Q: What does RPBE give for cobalt substituting for iron in cubic iron disulfide (1 in 8) (remark: doubtful: it includes the strain energy of another functional's geometry)?
A: The substitution energy is 0.39 eV.